NbWS₄ (space group P-6m2, #187), neutral S vacancy (V_S) (next to 3 Nb), 24-atom simulation cell, with respect to the elemental phases / PBE+D3(BJ) / defect formation enthalpy ΔHf 2.84 eV
SnSi₇C₈ (space group Cm, #8), neutral C vacancy (V_C) (site 5 of 8), 32-atom simulation cell, with respect to the elemental phases / SevenNet-0 (machine-learned potential) / defect formation enthalpy ΔHf 2.61 eV
Heusler VCo₂Al, neutral Co vacancy (Vac_Co), 32-atom simulation cell, with respect to the elemental phases / PET-OMat-S (machine-learned potential) / defect formation enthalpy ΔHf 1.63 eV
Bi2Sb4Te9 (space group P1), neutral Bi vacancy (site 2 of 2), 30-atom cell, from the pure elements / PET-MAD-S 1.6+D3(BJ) (machine-learned potential) / defect formation enthalpy ΔHf 1.92 eV
MnFe₃ (space group P-6m2, #187), neutral Fe vacancy (V_Fe) (next to 12 Fe), Mn-rich case, periodic cell with 36 atoms / PET-OMat-S (machine-learned potential) / defect formation enthalpy ΔHf 2.03 eV
Pt₂Si (space group P31m, #157), neutral Si vacancy (V_Si) (site 2 of 2), Si-rich case, periodic cell with 27 atoms / PET-OMAD-S (machine-learned potential) / defect formation enthalpy ΔHf 2.73 eV
inverse spinel MgGa₂O₄ (space group Imma, #74), neutral O vacancy (V_O) (next to 3 Ga and 1 Mg), 28-atom simulation cell, with respect to the elemental phases / SevenNet-l3i5 (machine-learned potential) / defect formation enthalpy ΔHf 5.12 eV
Hf3Zr2N5 (space group C2/m), neutral N interstitial, 30-atom cell, from the pure elements / DFT (PBEsol) (remark: doubtful) / defect formation enthalpy ΔHf 2.84 eV
TaMoCo₆ (space group P-6m2, #187), neutral Co vacancy (V_Co) (site 2 of 2), 24-atom simulation cell, with respect to the elemental phases / DFT-LDA (remark: doubtful: it includes the strain energy of another functional's geometry) / defect formation enthalpy ΔHf 2.42 eV
CoNi₃Si₈ (space group Pm-3m, #221), neutral native Co interstitial (Coᵢ), 24-atom simulation cell, with respect to the elemental phases / PW91 / defect formation enthalpy ΔHf 0.17 eV
W₂SSe₃ (space group P-6m2, #187), neutral Se antisite on the W site (Se_W) (site 1 of 3), 36-atom simulation cell, with respect to the elemental phases / rev-vdW-DF2 (remark: doubtful: it includes the strain energy of another functional's geometry) / defect formation enthalpy ΔHf 4.87 eV
NbMoTe4 (space group P-6m2), neutral Mo interstitial, 24-atom cell, from the pure elements / vdW-DF-cx (remark: doubtful: it includes the strain energy of another functional's geometry) / defect formation enthalpy ΔHf 1.30 eV